LDA gives rocksalt ZrN (Fm3̄m) a density of states within about 0.4 eV of the Fermi level of 0.312 states/eV per atom. GGA-PBEsol gives Cu₃Co₂Ti₃ (P6̄2m) a formation energy of -0.23 eV/atom. r²SCAN gives a neutral Cd antisite on the Mg site (Cd_{Mg}) in ZnCd₃Mg₂Te₆ (P4̄m2) (24-atom cell) a mean outward shift of the defect site's first shell of neighbours of 0.039 Å and a largest shift of a host atom of 0.040 Å. GGA-PBEsol predicts that a neutral Zn vacancy (site 1 of 3) in La2RhAu3Zn4 (P-4m2) (30-atom cell) has a density of states within about 0.4 eV of the Fermi level of 0.599 states/eV per atom. r²SCAN predicts that Ru-site Mn (Mn_{Ru}) (site 1 of 2) in Al₄NiCoRu₂ (P4/mmm) (1 in 8) (remark: doubtful: it includes the strain energy of another functional's geometry) has a substitution energy of 1.48 eV. SevenNet-0 (machine-learned potential) gives SnNiPt₃Pd₃ (Amm2) an elastic Debye temperature of 235.7 K. HSE predicts that the (100) surface of AgZn2GaS4 (I-42m) (5.5 Å film) has a calculated band gap of 2.62 eV. HSE gives the IrScLiSb (110) surface (F4̄3m) (6.8 Å film) a calculated band gap of 0.00 eV.